crystal & system & theory & remark & computed mean energy of the third-lowest majority-spin in-gap impurity band relative to the VBM [eV] & computed bottom of the third-lowest majority-spin impurity band in the gap (above the valence band edge) [eV] & computed top of the third-lowest majority-spin impurity band in the gap (above the valence band edge) [eV] & f_occ of the third-lowest majority-spin impurity band in the gap [%] & share on Ta of the third-lowest majority-spin impurity band in the gap [%] & share on Ta's neighbors of the third-lowest majority-spin impurity band in the gap [%] \\
\hline
substitutionally Ta-doped Zn₂SnO₄ (P₄₁₂₂) (6.25% of Zn sites, 1.5×10²¹ cm⁻³) & neutral dopant in a periodic supercell, site coordinated by 6 O, undoped r2SCAN lattice parameters, site symmetry 1, without SOC & HSE06 on r²SCAN geometries & not checked against measurements & 3.66 & 3.64 & 3.67 & 100 & 74 & 14 \\